First-principles data

Ag6Sn2Zn in Immm, #71, (110) surface, thickness t = 11.4 Å
functional: TM
work function φ: 4.44 eV

Ag2CuMg in I-4m2, #119, (100) surface, thickness t = 3.9 Å
functional: PET-OMat-S (machine-learned potential)
surface energy: 0.94 J m⁻²

GeLaPd2Sb in Cmme, #67, Pb_{Ge} defect, 1-in-6 replacement
functional: hybrid DFT (HSE06)
electronic DOS in a window of about ±0.4 eV centered on the Fermi energy: 0.347 states/eV per atom

NiRu2Y3 in P4/mmm, #123, (101) surface, thickness t = 9.6 Å
functional: vdW-DF2
remark: doubtful: it includes the strain energy of another functional's geometry
surface energy: 1.78 J m⁻²

δ-AuSn, Mg_{Sn} defect, 1-in-16 replacement
functional: SevenNet-l3i5 (machine-learned potential)
substitutional energy: -0.72 eV

IrNi4Sc5 in P4/mmm, #123, (110) surface, thickness t = 8.8 Å
functional: vdW-DF-cx
work function φ: 3.07 eV

AuCs2CuI6 in I4/mmm, #139, (100) surface, thickness t = 12.1 Å
functional: r²SCAN+D4
ionisation energy: 5.75 eV

Ga3InSeTe3 in P3m1, #156, Ge_{Ga} defect (site 1 of 3), 1-in-12 replacement
functional: SevenNet-0+D3(BJ) (machine-learned potential)
substitutional energy: 0.51 eV